We ran r2SCAN on r2SCAN+rVV10 geometries on one triplet O2 molecule in As$_2$Se$_3$ in the amorphous state (remark: not checked against measurements; a learned potential made the glass; the search can miss sites where the gas takes an electron or reacts) and found that its median over 5 cells of the minimum solution energy (relative to the free gas, negative if bound) is 0.05 eV.